First-principles data

Ba3Sb (C2/m, monoclinic)
functional: r²SCAN+rVV10
volumetric mass density: 4.45 g/cc
decomposition energy ΔE_d (compound minus competing phases): 36 meV atom⁻¹
energy of cohesion: 3.17 eV/atom
electronic DOS g(E_F): 0.35 per eV per atom

Hf6Se2S (P-3m1, trigonal)
functional: DFT-r2SCAN
α²F-weighted log-average phonon energy from r2SCAN: 13.3 meV
λ⟨ω²⟩: 77 meV²

Cu3TaTe4 (P-42m)
functional: r²SCANh
ΔE_f: -0.31 eV/atom

SiC2 (R-3m)
functional: DFT-HSE06
calculated bandgap energy: 1.59 eV

Te3SeO8 (P-1)
functional: an optimally tuned hybrid with spin-orbit coupling
calculated bandgap energy: 4.41 eV

BaSn2(OH)6 (R-3, rhombohedral)
functional: DFT-r2SCAN
elastic shear modulus: 5 GPa
Young modulus: 13 GPa

Ca3SnTe4 (Cmcm, orthorhombic)
functional: DFT-HSE06
calculated bandgap energy: 0.64 eV

Rb2Te2 (Pbam, orthorhombic)
functional: r²SCAN+rVV10
volumetric mass density: 4.57 g/cc
decomposition energy ΔE_d (compound minus competing phases): 17 meV atom⁻¹
energy of cohesion: 2.68 eV/atom